Calculated properties

formula, space group, system, method, result, observed
orthorhombic VMg2BiO6, "Cmcm, no. 63", -, r2SCAN, magnetic moment 0.00 μB per atom, -
orthorhombic GaNb3Si(311) slab, "Cmmm, no. 65", -, r2SCAN, work function 4.25 eV, -
HfSn3O8, P2, -, HSE06, computed least direct gap 4.16 eV; computed band gap with spin-orbit coupling 4.10 eV, -
half-Heusler BiCoZr, -, -, r2SCAN, shear modulus 70 GPa; Young's modulus 178 GPa, -
monoclinic BaSeO3, "P21/m, no. 11", -, r2SCAN, volume 17.5 Å³ per atom, -
monoclinic C4N5S3, "P21/c, no. 14", interstitial H atom, "the study of a defect (r2SCAN+rVV10, against HSE06's band edges)", "defect's formation energy in mid-gap, under the growth that favours it 0.23 eV", -
monoclinic MgSbF5, "P21/c, no. 14", Sn at the Mg position, "r2SCAN, against HSE06's band edges", "defect's donor level, below the conduction-band bottom 3.47 eV; defect's deepest level, from the nearer band edge 2.13 eV", -
MnIr2, Cm, -, r2SCAN, elongation of the equilibrium shape 1; flatness of the equilibrium shape 1.03; mean surface energy of the equilibrium shape 2.397 J/m²; formation energy of a 5 nm particle -0.011 eV per atom; sphericity of the equilibrium shape 0.94, -
Sc4NiCd, F-43m, -, r2SCAN, volume 20.9 Å³ per atom, -
orthorhombic Tb3Pr2Si4, "Pnma, no. 62", -, r2SCAN, mean energy of a set of vacancies 1.51 eV, -
orthorhombic ZrCuRbTe3, "Cmcm, no. 63", -, HSE06, computed least direct gap 0.19 eV, -
monoclinic Ag2ZnS4C4N4, "C2/c, no. 15", -, r2SCAN+rVV10, density 3.03 g/cm³; energy above competing phases 276 meV/atom; cohesive energy 4.59 eV/atom, -
trigonal Nb6InTe8(10-10) slab, "P-3, no. 147", slab: large, r2SCAN, adsorption energy of OOH by r2SCAN 1.211 eV, -
10H-SiC, "P3m1, no. 156", -, r2SCAN, formation energy -0.29 eV per atom, "SiC (β, cubic, F-43m): formation enthalpy = -65.3 kJ/mol (298 K)"
K2Se2O7, C2/c, -, r2SCAN, formation energy -1.21 eV per atom, -
orthorhombic Sb2TeSe5, "Cmcm, no. 63", -, HSE06, computed band gap 0.00 eV, -
tetragonal AlGaBaTe4, "P4/nbm, no. 125", -, r2SCAN+rVV10, formation energy -0.99 eV per atom, -
orthorhombic NiFeSi, "Pnma, no. 62", -, r2SCAN, bulk modulus 173 GPa, -
tetragonal Cd7MgCu16O32, "I-4, no. 82", -, r2SCAN+U, magnetic moment 0.00 μB per atom, -
Ba24VMo7O48, P1, -, HSE06, computed band gap 2.35 eV, -
monoclinic Ga2Sr3O6, "P21, no. 4", -, r2SCAN, electronic permittivity by r2SCAN 3.18, -
monoclinic PtTe5, "P2/m, no. 10", -, r2SCAN+rVV10, shear modulus 25 GPa; Young's modulus 62 GPa, -
Nd3BiTe2, Cmmm, (010) surface, r2SCAN, adsorption energy of whole H2O in r2SCAN -0.75 eV, -
tetragonal Ga2Ti6N(001) slab, "P4/mmm, no. 123", -, r2SCAN, surface energy 1.87 J/m², -